trigonal RuAg3Co2 [P3m1] by DFT-r2SCAN -> formation enthalpy 0.25 eV atom⁻¹
orthorhombic Zr2VGe6 [C222] by PET-OMat-S (machine-learned potential) -> K_0 117 GPa
rhombohedral Li4NCl [R-3m], +3% (10-10) biaxial strain, out-of-plane dimension fixed by PBE0@PBE -> calculated direct band gap 3.545 eV
tetragonal FePd4Ni4 [I4/mmm] by DFT-PBEsol -> volume 12.5 Å³ per atom
orthorhombic FeC4O4 [Ibam], +2% axial strain in the [100] direction by r2SCAN+rVV10 -> mean strain normal to the load axis -0.270 %
trigonal Na2LiMnH6 [P-3m1] by MACE-MPA-0 (machine-learned potential) -> second-order elastic constant C11 61.33 GPa, second-order elastic constant C12 20.20 GPa, second-order elastic constant C13 -5.49 GPa, second-order elastic constant C33 72.10 GPa, second-order elastic constant C44 -1.57 GPa
HfZrMo4O16 [Pm], +1.6% biaxial strain in the (001) plane by PET-OMAD-S (machine-learned potential) -> volume 18.3 Å³ per atom
orthorhombic FeMn2PtNi4 [Pmmm] by DFT-HSE06 (remark: not the ground state; doubtful: it relaxed to a cell whose proportions differ from the given one's by over 8%) -> DOS within ~0.2 eV of E_F 0.267 states/eV per atom, spin polarization P close to the Fermi level -12.40 %, maximum spin magnetic moment on a single atom 4.077 Bohr magnetons